Calculated properties

- Cl substituting for Al at the Σ11 (113)[1-10] symmetric tilt grain boundary in L12 Al3Sc, 0.9 solute atoms per nm²: GGA-PBEsol (remark: not checked against measurements) segregation energy at the most favourable site relative to the corresponding bulk Al₃Sc site, negative if bound -1.31 eV